Simulation summary

compound	symmetry	theory	result
Al₂GaInNP₃	Pm	PBE	average distance d_avg from N to the 4 nearest atoms 2.144 Å; average distance d_avg from P to the 4 nearest atoms 2.396 Å
Ga6N2As3Sb	Cm	PBE	average distance d_avg from N to the 4 nearest atoms 2.137 Å
Ga₃N₂P	Cmc2₁	PBE	average distance d_avg from N to the 4 nearest atoms 2.001 Å
AlAsGa₂NP	C222₁	PBE	average distance d_avg from N to the 4 nearest atoms 2.005 Å